Computed values

the reaction CH3C(CH)NCCH* → CH3C(C)NCCH* + H* on Co/Si-terminated CoSi(100)
functional: rev-vdW-DF2
remark: this method missed its lab check
forward barrier Ea,fwd, referenced to the adsorbed reactant: 1.28 eV

a 5-atom Cu cluster on Si(111), with one H on each top Si atom, lowest form found, unreacted with the surface
functional: r²SCAN+rVV10
remark: this method missed its lab check; an atom lies within the surface; includes the cost of raising sunken adatoms to the surface; a larger cell may hold a lower, longer shape; rests on an intact structure that is metastable against reacting with the surface
Eb = [n E_adatom/slab − E_cluster/slab − (n − 1) E_slab]/n: 0.40 eV
single-atom removal energy, referenced to an isolated adatom on the surface: 0.56 eV

polar orthorhombic (Pca21) ZrO2 with Lu on 6.25% of the cation sites and Ta on 6.25% of the cation sites, stress-free, one quasi-random Zr28Lu2Ta2O64 cell, lowest unconstrained path found for polarization reversal in 32 formula units
functional: HSE06 on r²SCAN+rVV10 geometries
calculated E_gap (at the transition state): 5.4 eV

In-Ga-Zn oxide (amorphous, 2:1:3 metal atomic ratio), 12 O atoms (those within 4 Å of the defect) at interstitial H (charge -1; as H on metal; nearest metals Zn at 1.6 Å, Zn at 1.7 Å, In at 2.9 Å, In at 3.1 Å and Zn at 3.3 Å)
functional: DFT (r2SCAN)
remark: not checked against measurements; a learned potential made the glass; usually not the lowest form at this charge; without the cell's charged background, about 0.2 eV higher per unit of positive charge
site-averaged initial-state O 1s CLBE shift relative to the same sites without the defect: -0.14 eV